Simulation summary

| compound | symmetry | method | result |
|---|---|---|---|
| Mo6S8Sm | R-3, No. 148 | r2SCAN meta-GGA | ρ_calc 5.91 g/cm³; signed distance to the hull of all other phases (positive above) -42 meV atom⁻¹; D(EF) 0.38 per eV per atom |
| GaGe2Ir3Sc3 | P-62m, No. 189 | r2SCAN meta-GGA | ρ_calc 10.44 g/cm³; signed distance to the hull of all other phases (positive above) -23 meV atom⁻¹; cohesion energy 5.92 eV per atom; D(EF) 0.33 per eV per atom |